| Compound | Space group | Functional | ρ [g/cc] | Mean nearest-neighbour distance [Å] | Lattice parameter a [Å] | Lattice parameter b [Å] | c-axis lattice parameter [Å] | Angle between the a and c axes of the conventional cell [°] |
|---|---|---|---|---|---|---|---|---|
| Ta2WNb2MoC3N3 | Cm | r2SCAN meta-GGA | 11.81 | 2.185 | 5.158 | 8.927 | 5.530 | 90.01 |